Simulation summary

[GGA-PBEsol] SnSi4C5 (space group P3m1), B substituting for Si (site 1 of 4), 1 in 16: substitution energy = 2.42 eV
[r²SCAN+SOC] La5NS4 (space group #166), (11-20) slab, film 7.9 angstroms in thickness: density of states within about 0.2 eV of the Fermi level = 0.633 states/eV per atom
[GGA-PBEsol] half-Heusler RhTiSb: volume = 18.6 Å³/atom
[HISS] Ag2CaSrAs2 (space group #164), (11-20) slab, film 11.1 angstroms in thickness: electron affinity = 3.39 eV
[WC] Pd6Ca2Ge3 (space group #189), (10-10) slab, film 18.9 angstroms in thickness: work function = 3.39 eV
[r²SCAN] Fe2Na2OSe2 (space group #139), (100) slab, film 8.0 angstroms in thickness: density of states within about 0.2 eV of the Fermi level = 0.197 states/eV per atom, spin polarisation near the Fermi level = -97.72 %, largest spin moment on one atom = 3.457 μB
[HISS] NiCoZr2Sb2 (space group #122), (110) slab, film 6.4 angstroms in thickness: theoretical band gap = 0.00 eV
[r²SCAN] Bi2In2Zr3Hf5 (space group #44): mean distance from Zr to its 14 nearest neighbours = 3.296 Å